Simulation summary

r²SCAN+rVV10 predicts that monoclinic Rb2TeSe4 [C2/m, monoclinic] has a lattice thermal conductivity along a at 300 K by the Boltzmann equation in r2SCAN of 1.03 W/(m K), a lattice thermal conductivity along b at 300 K by the Boltzmann equation in r2SCAN of 0.86 W/(m K), a lattice thermal conductivity along c at 300 K by the Boltzmann equation in r2SCAN of 1.34 W/(m K), a free path beyond which half of the heat is carried at 300 K by the Boltzmann equation in r2SCAN of 9.1 nm, a mean lattice thermal conductivity with one isotope of each element at 300 K by the Boltzmann equation in r2SCAN of 0.99 W/(m K) and a share of the heat-carrying phonons' scattering that is by four-phonon collisions at 300 K by the Boltzmann equation in r2SCAN of 11.0 %.
r²SCAN+rVV10 predicts that Ho2CdS4 [Fd-3m] has a lattice thermal conductivity along a at 300 K by the Boltzmann equation in r2SCAN of 5.98 W/(m K), a lattice thermal conductivity along b at 300 K by the Boltzmann equation in r2SCAN of 5.98 W/(m K), a lattice thermal conductivity along c at 300 K by the Boltzmann equation in r2SCAN of 5.98 W/(m K), a free path beyond which half of the heat is carried at 300 K by the Boltzmann equation in r2SCAN of 146.4 nm, a mean lattice thermal conductivity with one isotope of each element at 300 K by the Boltzmann equation in r2SCAN of 6.00 W/(m K) and a share of the heat-carrying phonons' scattering that is by four-phonon collisions at 300 K by the Boltzmann equation in r2SCAN of 9.7 %.
r²SCAN+rVV10 gives NdScI3 [C2/m] a lattice thermal conductivity along a at 300 K by the Boltzmann equation in r2SCAN of 0.58 W/(m K), a lattice thermal conductivity along b at 300 K by the Boltzmann equation in r2SCAN of 3.43 W/(m K), a lattice thermal conductivity along c at 300 K by the Boltzmann equation in r2SCAN of 0.94 W/(m K), a free path beyond which half of the heat is carried at 300 K by the Boltzmann equation in r2SCAN of 21.9 nm, a mean lattice thermal conductivity with one isotope of each element at 300 K by the Boltzmann equation in r2SCAN of 1.84 W/(m K) and a share of the heat-carrying phonons' scattering that is by four-phonon collisions at 300 K by the Boltzmann equation in r2SCAN of 6.0 %.
DFT-r2SCAN predicts that tetragonal Mg2Cd3TeS4 [I-4m2, tetragonal] has a lattice thermal conductivity along a at 300 K by the Boltzmann equation in r2SCAN of 5.49 W/(m K), a lattice thermal conductivity along b at 300 K by the Boltzmann equation in r2SCAN of 5.49 W/(m K), a lattice thermal conductivity along c at 300 K by the Boltzmann equation in r2SCAN of 2.15 W/(m K), a free path beyond which half of the heat is carried at 300 K by the Boltzmann equation in r2SCAN of 38.0 nm, a mean lattice thermal conductivity with one isotope of each element at 300 K by the Boltzmann equation in r2SCAN of 4.49 W/(m K) and a share of the heat-carrying phonons' scattering that is by four-phonon collisions at 300 K by the Boltzmann equation in r2SCAN of 19.0 %.
r²SCAN+rVV10 gives BaSrCaP2 [Cmc21] a lattice thermal conductivity along a at 300 K by the Boltzmann equation in r2SCAN of 2.29 W/(m K), a lattice thermal conductivity along b at 300 K by the Boltzmann equation in r2SCAN of 1.68 W/(m K), a lattice thermal conductivity along c at 300 K by the Boltzmann equation in r2SCAN of 2.02 W/(m K), a free path beyond which half of the heat is carried at 300 K by the Boltzmann equation in r2SCAN of 38.5 nm, a mean lattice thermal conductivity with one isotope of each element at 300 K by the Boltzmann equation in r2SCAN of 2.00 W/(m K) and a share of the heat-carrying phonons' scattering that is by four-phonon collisions at 300 K by the Boltzmann equation in r2SCAN of 5.5 %.
When CuAlTe2 (I-42d) is measured, the thermal conductivity is 0.032 W/(cm K) (chalcopyrite). r²SCAN+rVV10 predicts that tetragonal CuAlTe2 (copper aluminum telluride) [I-42d, tetragonal] has a lattice thermal conductivity along a at 300 K by the Boltzmann equation in r2SCAN of 11.06 W/(m K), a lattice thermal conductivity along b at 300 K by the Boltzmann equation in r2SCAN of 11.06 W/(m K), a lattice thermal conductivity along c at 300 K by the Boltzmann equation in r2SCAN of 10.71 W/(m K), a free path beyond which half of the heat is carried at 300 K by the Boltzmann equation in r2SCAN of 198.5 nm, a mean lattice thermal conductivity with one isotope of each element at 300 K by the Boltzmann equation in r2SCAN of 11.20 W/(m K) and a share of the heat-carrying phonons' scattering that is by four-phonon collisions in r2SCAN with dispersion forces at 300 K of 17 %.
DFT-r2SCAN gives rhombohedral SrAl2As2O7 [R32, rhombohedral] a lattice thermal conductivity along a at 300 K by the Boltzmann equation in r2SCAN of 4.86 W/(m K), a lattice thermal conductivity along b at 300 K by the Boltzmann equation in r2SCAN of 4.86 W/(m K), a lattice thermal conductivity along c at 300 K by the Boltzmann equation in r2SCAN of 3.43 W/(m K), a free path beyond which half of the heat is carried at 300 K by the Boltzmann equation in r2SCAN of 21.9 nm, a mean lattice thermal conductivity with one isotope of each element at 300 K by the Boltzmann equation in r2SCAN of 4.38 W/(m K) and a share of the heat-carrying phonons' scattering that is by four-phonon collisions at 300 K by the Boltzmann equation in r2SCAN of 11.0 %.
DFT-r2SCAN predicts that La6WO12 [R-3] has a lattice thermal conductivity along a at 300 K by the Boltzmann equation in r2SCAN of 3.25 W/(m K), a lattice thermal conductivity along b at 300 K by the Boltzmann equation in r2SCAN of 3.25 W/(m K), a lattice thermal conductivity along c at 300 K by the Boltzmann equation in r2SCAN of 4.01 W/(m K), a free path beyond which half of the heat is carried at 300 K by the Boltzmann equation in r2SCAN of 31.1 nm, a mean lattice thermal conductivity with one isotope of each element at 300 K by the Boltzmann equation in r2SCAN of 3.51 W/(m K) and a share of the heat-carrying phonons' scattering that is by four-phonon collisions at 300 K by the Boltzmann equation in r2SCAN of 5.4 %.